Calculated properties

magnesium metaphosphate [No. 162] was studied in DFT-PBEsol, where its hole mass (harmonic mean over directions) equals 2.850 m_e, its shear modulus (Hill average) equals 113.3 GPa, its Young's modulus (Hill average) equals 279.9 GPa, its elastic constant C11 equals 490.9 GPa and its elastic constant C12 equals 151.2 GPa.

Within DFT-PBEsol, LaRhAs [I41md] (-0.75% biaxial strain in the (001) plane) (remark: without LO-TO splitting) is found to have a highest zone-center phonon of 254 cm⁻¹.

MgZrCd intermetallic [No. 129] was studied in DFT-PBEsol, where its density of states within about 0.2 eV of the Fermi level equals 0.584 states/eV per atom, its shear modulus (Hill average) equals 35.87 GPa, its Young's modulus (Hill average) equals 91.38 GPa, its elastic constant C11 equals 117.8 GPa, its elastic constant C12 equals 31.52 GPa and its elastic constant C13 equals 55.09 GPa.

Within DFT-PBEsol, ClHfS2Tl [No. 11] (uniaxially strained by +3% along [010]) is found to have a lowest optical phonon at the zone centre (negative if imaginary) of 26.60 cm⁻¹.

As2S2Se [No. 166] was studied in r2SCAN+D3(BJ), where its volume equals 21.1 Å³ per atom.

Ca4BiTe2Br [I4/mmm] (at 0.5 GPa) was studied in MACE-MPA-0 (machine-learned potential), where its volume equals 32.3 Å³ per atom.

Within DFT-r2SCAN, ZrIn6 intermetallic [No. 225] is found to have an electron-phonon coupling constant λ of 1.067 and an electrons' mean free path at 300 K of 3.803 nm.

Au4Ni3 intermetallic [No. 139] was studied in DFT-r2SCAN, where its formation energy equals 0.09 eV per atom.

Within PET-OMAD-S (machine-learned potential), BePbSSe [No. 160] is found to have an elastic constant C44 of 1.26 GPa and a Poisson's ratio (Hill average) of 0.297.

Rb2AuBr (rubidium gold bromide) [No. 166] was studied in DFT-PBEsol (remark: without LO-TO splitting), where its highest zone-center phonon equals 89 cm⁻¹.

CdRh2In intermetallic [No. 225] was studied in DFT (LDA), where its volume equals 15.7 Å³ per atom.

Within SevenNet-0 (machine-learned potential), Al2Ga4NSb5 [No. 156] is found to have a lowest optical phonon at the zone centre (negative if imaginary) of -188.1 cm⁻¹.

V4Ni intermetallic [No. 12] (under biaxial strain of +1.5% in the (001) plane) was studied in DFT-HSE06, where its density of states within about 0.2 eV of the Fermi level equals 0.627 states/eV per atom, its energy relative to the unstrained cell equals 5.196 meV/atom and its mean in-plane stress, positive in tension equals 4.806 GPa.

Within PET-MAD-S 1.6 (machine-learned potential), Ca2Co3FeP2Si2 [No. 5] (under biaxial strain of -1.2% in the (001) plane) is found to have a lowest optical phonon at the zone centre (negative if imaginary) of 167.4 cm⁻¹.

S5Sn3Te [No. 157] was studied in rSCAN (remark: doubtful), where its hole mass (harmonic mean over directions) equals 4.732 m_e.

Within MACE-MPA-0+D3(BJ) (machine-learned potential), Ag2BGaO4 [No. 82] (+1.5% biaxial (001) strain at constant perpendicular cell length) is found to have an energy relative to the unstrained cell of 4.747 meV/atom and a mean in-plane stress, positive in tension of 4.267 GPa.

Pt2CuGa intermetallic [No. 225] was studied in DFT-r2SCAN, where its formation energy equals -0.46 eV per atom.

Ni5Al3 intermetallic [No. 65] (under biaxial strain of +1% in the (010) plane) was studied in CHGNet 0.3.0 (machine-learned potential) (remark: doubtful: it relaxed to a cell whose proportions differ from the given one's by over 8%), where its lowest optical phonon at the zone centre (negative if imaginary) equals 64.69 cm⁻¹.

Within SG4, La2AgSn3 intermetallic [No. 8] is found to have a formation energy of -0.72 eV per atom.

Within DFT-r2SCAN, magnesium indium oxide [No. 74] is found to have a theoretical smallest direct gap of 2.013 eV.

CdNa2S2Se2Sn [No. 5] was studied in DFT-PBEsol, where its theoretical band gap equals 1.58 eV.

Within DFT-r2SCAN, YWN3 (yttrium tungsten nitride) [No. 40] is found to have a static dielectric constant of 20.5.

Fe4ZnGa3Al4 intermetallic [No. 44] was studied in DFT-HSE06 (remark: doubtful: it includes the strain energy of another functional's geometry), where its energy of mixing from FeGaAl and FeZnAl in the I4mm structure equals 54.39 meV/atom.

Within DFT-PBEsol, PbPtO4 [I41md] is found to have a formation energy of -0.69 eV per atom.